HISS run on orthorhombic InPd2RuMg3Ge2 (space group Amm2, #38) finished: theoretical band gap E_g = 0.0 eV
HSE12 run on triclinic Zn2Si2PSb2As (space group P1, #1) finished: theoretical band gap E_g = 1.4 eV
HSE06 run on tetragonal MnSrP (space group P4/nmm, #129), at 1.5 GPa (remark: doubtful: the cell isn't fully relaxed) finished: theoretical band gap E_g = 0.0 eV
HSE06 run on orthorhombic Al5RhNiCo2Ru (space group Amm2, #38) finished: theoretical band gap E_g = 0.0 eV
AK13 run on triclinic Mn2Cd2SSe3 (space group P1, #1), +2.4% [001] uniaxial strain, lateral dimensions fixed finished: theoretical band gap E_g = 2.7 eV
LDA run on monoclinic In3ScCa2O8 (space group Cm, #8) finished: theoretical band gap E_g = 2.4 eV
r2SCAN run on In6GaAs7 (space group R3), on the lattice of In6GaP7 finished: theoretical band gap E_g = 0.8 eV
PBEsol run on tetragonal Al8Cu4Np (space group I4/mmm, #139), (001) in-plane biaxial strain of +1.5% finished: theoretical band gap E_g = 0.0 eV
optPBE-vdW run on orthorhombic Nb3C2 (space group Cmcm, #63) finished: theoretical band gap E_g = 0.0 eV
r²SCAN+D3(BJ)-ATM run on cubic perovskite cesium magnesium fluoride, starting from the Pm-3m structure finished: theoretical band gap E_g = 8.1 eV
LDA run on orthorhombic CuMg2Sr (space group Cmcm, #63) finished: theoretical band gap E_g = 0.0 eV
PBEsol run on tetragonal Pt2Co (space group I4/mmm, #139) finished: theoretical band gap E_g = 0.0 eV